First-principles data

| Formula | Symmetry | Case | Theory | Remark | Result | observed |
|---|---|---|---|---|---|---|
| TlCa$_5$Ge$_9$O$_{24}$ | Cm, no. 8 | - | G0W0 with the Bethe-Salpeter equation (from r2SCAN) | - | calculated optical gap by G0W0 and the Bethe-Salpeter equation 1.93 eV; calculated binding energy of the exciton that the optical gap counts 0.64 eV | - |
| (10$\bar{1}$) Ca$_2$NiTeO$_6$ surface | P2$_1$/c, no. 14 | - | DFT-r2SCAN | - | surface energy 1.25 J/m² | - |
| Mg3WO6 | P21/c | - | DFT-HSE06 | - | volume 10.2 Å³ per atom | - |
| MgZrRh2 | P63/mmc | - | DFT-r2SCAN | - | shear modulus 45 GPa; Young's modulus 121 GPa | - |
| (0001) ThRuAlH$_2$ surface | P6$_3$/mmc, no. 194 | - | DFT-r2SCAN | - | surface energy 1.38 J/m² | - |
| SbB$_3$S$_6$ | R3, no. 146 | - | r2SCAN+rVV10 | - | density 3.26 g/cm³; energy above competing phases 87 meV/atom; cohesive energy 4.35 eV/atom | - |
| BaCdSiTe$_4$ | Ama2, no. 40 | - | DFT-HSE06 | - | calculated least direct gap 2.02 eV; calculated band gap with spin-orbit coupling 1.50 eV | - |
| molybdenum borocarbide (Mo$_2$BC) | Cmcm, no. 63 | - | DFT-r2SCAN | - | volume 10.3 Å³ per atom | - |
| Fe$_4$Pt$_5$ | I4/mmm, no. 139 | neutral platinum monovacancy | DFT-r2SCAN | - | change of the net moment by a vacancy -1.91 μB | - |
| HfOI$_2$ | Immm, no. 71 | - | DFT-r2SCAN | - | formation energy -1.91 eV per atom | - |
| Fe$_3$CoAlSi$_3$ | R3, no. 146 | - | DFT-r2SCAN | - | magnetic moment 0.52 μB per atom | - |
| RbSnP | P63mc | - | DFT-r2SCAN | - | magnetic moment 0.00 μB per atom | - |
| Ag$_2$CdSiTe$_3$Se | Cm, no. 8 | - | r2SCAN+rVV10 | - | magnetic moment 0.00 μB per atom | - |
| RuIr2Zn9 | R-3m | - | DFT-r2SCAN | - | density 10.91 g/cm³; energy above competing phases 30 meV/atom; cohesive energy 3.03 eV/atom; states at Fermi level 0.38 per eV per atom | - |
| TiNbCN | P4/mmm | - | DFT-r2SCAN | - | volume 10.4 Å³ per atom | - |
| NaCl-type barium oxide | - | - | r2SCAN+rVV10 | - | shear modulus 38 GPa; Young's modulus 99 GPa | shear modulus = 36 GPa (cubic, single crystal, 298 K, Hill average from single-crystal moduli) |
| ZrNiSi | Pnma | - | DFT-r2SCAN | - | density 6.64 g/cm³; energy above competing phases -37 meV/atom; cohesive energy 5.93 eV/atom; states at Fermi level 0.16 per eV per atom | - |
| Rb$_4$Nb$_4$SbO$_6$(B$_2$O$_5$)$_3$(BO$_3$) | P1, no. 1 | - | DFT-r2SCAN | - | volume 14.3 Å³ per atom | - |
| (0001) Na$_2$P surface | P$\bar{6}$m2, no. 187 | - | DFT-r2SCAN | on the first side of (0001), O next to Na, H to Na and P | barrier to splitting adsorbed H2O in r2SCAN 0.22 eV; transition-state energy for splitting H2O in r2SCAN -0.67 eV | - |
| Ho$_2$ZrRe$_2$Si$_3$ | Cmcm, no. 63 | - | DFT-r2SCAN | - | mean energy of a set of vacancies 2.37 eV | - |
| Cu$_{16}$CdBe$_7$SnSi$_7$Te$_{32}$ | Cm, no. 8 | - | HSEsol | - | calculated band gap 0.83 eV | - |
| Ba$_3$Ge$_2$Si$_2$Te | P2$_1$/m, no. 11 | - | r2SCAN+rVV10 | - | formation energy -0.91 eV per atom | - |
| Ba2Sr3Sb3 | P63/mcm | - | r2SCAN+rVV10 | the magnetic order is undecided | largest atomic moment 0.05 μB; magnetisation 0.03 T; size of the spin polarisation at Fermi level 4 % | - |
| (0001) hcp iron surface | - | - | DFT-r2SCAN | - | work function 4.95 eV | Fe (Im-3m): work function = 4.31 eV (average of many determinations) |
| Na$_2$Mg$_2$NiGa$_4$Al$_{18}$Ti$_2$O$_{41}$ | R3m, no. 160 | - | DFT-HSE06 | - | calculated band gap 3.19 eV | - |
| Pd$_4$PtCu$_4$Zn | R3m, no. 160 | - | HSE06+D3 | - | formation energy -0.33 eV per atom | - |
| Mn$_2$CrSbO$_6$ | P$\bar{1}$, no. 2 | - | r2SCAN+U | - | shear modulus 59 GPa; Young's modulus 157 GPa | - |
| Mg$_{10}$Sb$_2$Te$_7$ | R$\bar{3}$m, no. 166 | - | DFT-HSE06 | - | calculated least direct gap 1.91 eV; calculated band gap with spin-orbit coupling 0.70 eV | - |
| silicon pyrophosphate (SiP$_2$O$_7$) | P6$_3$/m, no. 176 | - | DFT-HSE06 | - | calculated least direct gap 8.27 eV | - |
| (210) TaIrAu surface | Pnma, no. 62 | - | DFT-r2SCAN | - | work function 4.87 eV | - |
| TiTaVO6 | P42nm | - | r2SCAN+U | - | overpotential of oxygen evolution 1.62 V; free energy of the step from OH to O 0.54 eV; free energy of adsorbed OH -0.59 eV; distance from 1.6 eV of the free energy of the step from OH to O 1.06 eV | - |
| Mg7PtV16O48 | P-1 | - | DFT-r2SCAN | - | volume 11.4 Å³ per atom | - |